DFT results

* Cs₅GdO₃Te [Cm]: DFT-PBE ΔE_f -1.6 eV per atom
* BaSb₂ [P2₁/m]: r²SCAN+rVV10 ΔE_f -0.9 eV per atom
* K₂AgFeBr₆ [P2₁/c]: r²SCAN+rVV10 ΔE_f -1.2 eV per atom
* BaYTa2N5 [P4/mmm]: DFT-r2SCAN ΔE_f -1.5 eV per atom
* V₅O₁₁ [P1̄]: DFT-r2SCAN ΔE_f -2.5 eV per atom
* KMnMoF₆ [F4̄3m]: DFT-r2SCAN ΔE_f -2.8 eV per atom
* Ho2NiSn6 [Cmmm]: DFT-r2SCAN ΔE_f -0.5 eV per atom
* Li₂HfS₃ [Immm]: rev-vdW-DF2 ΔE_f -1.6 eV per atom
* Au7Cd [P-6m2]: DFT-r2SCAN ΔE_f -0.1 eV per atom
* PNH₂I₄ [P1]: optB86b-vdW ΔE_f 0.0 eV per atom
* Lu₂Mn₃Si₅ [P4/mnc]: DFT-r2SCAN ΔE_f -0.6 eV per atom
* BaNi₂Ge₂O₈ [P1̄]: r²SCAN+U ΔE_f -1.8 eV per atom
* Na₆MnCl₈ [Fm3̄m]: DFT-r2SCAN ΔE_f -2.0 eV per atom
* Eu₃Ga₅ [Cmcm]: DFT-PBE ΔE_f -0.6 eV per atom
* NaBiO3 [Pnma]: DFT-r2SCAN ΔE_f -1.2 eV per atom
* Zr₆VSiC₂ [Fm3̄m]: DFT-PBE ΔE_f -0.4 eV per atom
* Li₂CaSiO₄ (lithium calcium silicate) [I4̄2m]: DFT-r2SCAN ΔE_f -2.9 eV per atom
* YScFe4 [F-43m]: DFT-r2SCAN ΔE_f 0.0 eV per atom
* Li₃AgS₂ [Ibam]: DFT-PBE ΔE_f -1.0 eV per atom
* CrNbVO₆ [Pc]: DFT-HSE06 ΔE_f -2.6 eV per atom
* Mn₂GeO₅ [P1̄]: r²SCAN+U+rVV10 ΔE_f -1.9 eV per atom
* Ra₂LaPaO₆ [P2₁/c]: DFT-r2SCAN ΔE_f -3.5 eV per atom
* Na₂CdCl₄ [I4̄2d]: DFT-r2SCAN ΔE_f -1.8 eV per atom
* Cs₃PdAuO₄ [P1]: r²SCAN+rVV10 ΔE_f -1.0 eV per atom
* V₂O₃F₄ [P1̄]: r²SCAN+U ΔE_f -2.6 eV per atom
* FeOF (iron oxyfluoride) [Amm2]: r²SCAN+rVV10 ΔE_f -2.0 eV per atom
* MgMnO3 [R-3]: r²SCAN+rVV10 ΔE_f -2.5 eV per atom
* BaAgP [P-6m2]: r²SCAN+rVV10 ΔE_f -0.9 eV per atom
* SrLa₃Co₃C₃ [Pmmm]: DFT-r2SCAN ΔE_f -0.1 eV per atom
* MgCr₃O₄ [P4̄3n]: DFT-HSE06 ΔE_f -2.1 eV per atom
* NaGaB2O5 [Cc]: DFT-r2SCAN ΔE_f -2.3 eV per atom
* YPtAs [P6₃/mmc]: r²SCAN+rVV10 ΔE_f -1.4 eV per atom